First-principles data

crystal & symmetry & case & method & result \\
\hline
Mg4ReN4 & P-43m & +1.5% biaxial strain in the (001) plane & DFT (PBEsol) & calculated band gap 0.00 eV \\
In8TeSSe6 & R3m & -3% biaxial strain in the (0001) plane & r²SCAN+D3(BJ) & calculated direct gap Eg,dir 1.274 eV \\
TiTaCo6 & P4/mmm & - & DFT (PBE) & a-axis length 3.624 Å; lattice constant c 7.233 Å; mass per unit volume 10.18 g cm⁻³; avg. NN distance rNN 2.544 Å \\
rhombohedral vanadium aluminum oxide VAlO3 & R32, #155 & +1% axial strain in the [11-20] direction & MACE-MPA-0 (machine-learned potential) & energy relative to the unstrained structure 0.668 meV per atom; uniaxial stress (tension positive) 2.240 GPa \\
Sc3GaC & Pm-3m & - & rev-vdW-DF2 & longitudinal wave velocity of the polycrystalline aggregate 7.363 km s⁻¹; shear sound speed (polycrystalline) 4.630 km s⁻¹; Debye temperature (elastic) 582.5 K \\
Zn6S3SeTe2 & P3m1 & -0.8% biaxial strain in the (0001) plane & Stillinger-Weber (force field) & V/N 23.2 A^3/atom \\
VO & I-4m2 & on the lattice of FeO & PBEsol+U & DOS within ~0.4 eV of EF 0.379 states/eV per atom; highest spin moment of any atom 1.880 μ_B \\
CrGe2S3 & Immm & +1.2% uniaxial strain along [001] & DFT (PBEsol) & DOS within ~0.2 eV of EF 0.263 states/eV per atom; spin polarisation near the Fermi level 99.30 %; highest spin moment of any atom 3.495 μ_B; energy relative to the unstrained structure 0.536 meV per atom; uniaxial stress (tension positive) 0.890 GPa \\